Computed values

| Crystal | Symmetry | Case | Functional | Remark | Result | lab value |
|---|---|---|---|---|---|---|
| TaPt(110) | Pmma | 8.7 Å thick layer | hybrid DFT (HSE06) | - | calculated bandgap energy 0.00 eV | bulk TaPt (phase not stated): band gap = 0 eV (a metal, no gap) |
| C40 titanium disilicide(0001) | P6$_{2}$22 | 10.9 Å thick layer | HSE03 | - | mean density of states in a window of roughly ±0.2 eV centred on E$_{F}$ 0.347 states/eV per atom | - |
| CsRbCd2SbAs | Imm2 | - | mBEEF | - | mixing energy relative to CsRbCd$_{2}$Sb$_{2}$ and CsRbCd$_{2}$As$_{2}$ in the P4mm structure 9.824 meV/atom | - |
| Si$_{7}$C$_{3}$ | I-4m2 | neutral silicon vacancy defect (site 2 of 4), supercell size: 50 atoms | mBEEF | - | mean density of states in a window of roughly ±0.4 eV centred on E$_{F}$ 0.052 states/eV per atom | - |
| CsClF2 | Pnnm | neutral Cl vacancy, 32-atom cell | DFT (PBEsol) | - | total spin moment m$_{s}$ of the cell 1 μB; largest local spin magnetic moment μ$_{spin}$ 0.216 μB | - |
| Rh4Cu | R-3m | - | PET-OMAD-S (machine-learned potential) | - | C44 113.4 GPa; Poisson's ratio (Voigt–Reuss–Hill average) 0.271; polycrystalline longitudinal sound velocity 6.062 km s⁻¹; shear sound speed (polycrystalline) 3.397 km s⁻¹; Debye temperature Θ$_{D}$ from the average sound velocity 477.1 K | - |
| Rb$_{2}$PuO$_{2}$Br$_{4}$ | C2/m | - | DFT (r2SCAN) | doubtful: it includes the strain energy of another functional's geometry | ΔH$_{f}$ -2.13 eV atom⁻¹ | - |
| Pt2Al3 | P-3m1 | (11-20) surface, 8.4 Å film | MEAM (force field) | - | surface energy 1.14 J/m2 | - |
| Ca2Cu4GaSi3 | P-4m2 | neutral Si vacancy (4-fold site), 30-atom cell | DFT (r2SCAN) | - | average displacement of first-nearest-neighbor atoms away from the defect site 0.074 Å; largest displacement magnitude among host-lattice atoms 0.114 Å | - |
| Ba2Y4Se3S3 | C2/m | - | WC | - | mean density of states in a window of roughly ±0.4 eV centred on E$_{F}$ 0.397 states/eV per atom | - |
| WPd$_{2}$(100) | Immm | 4.1 Å thick layer | DFT (PBEsol) | - | workfunction 4.85 eV | - |
| vanadium(V) oxide | P2$_{1}$/c | 2D slab, 2-layer-thick film | N12 | - | average electron effective mass 1.06 m_0 | - |
| Ca$_{6}$AlFeO$_{2}$ | Fm-3m | - | LDA+U | doubtful | magnetic moment 0.27 Bohr magnetons per atom | - |
| Ta$_{2}$W$_{3}$Si$_{10}$(100) | C2/m | 12.5 Å thick layer | r²SCAN+rVV10 | - | mean density of states in a window of roughly ±0.2 eV centred on E$_{F}$ 0.357 states/eV per atom | - |
| HfZrS$_{2}$Te$_{2}$ | P2/m | - | r²SCAN+D3(BJ)-ATM | - | atomic volume 27.1 Å³ per atom | - |
| Ba$_{3}$SrNb$_{2}$O$_{9}$ | P-3m1 | - | SevenNet-l3i5 (machine-learned potential) | - | Voigt–Reuss–Hill shear modulus 49.43 GPa; polycrystalline Young's modulus (Hill) 125.3 GPa; C11 176.1 GPa; C12 62.56 GPa; C13 59.29 GPa; C33 114.0 GPa | - |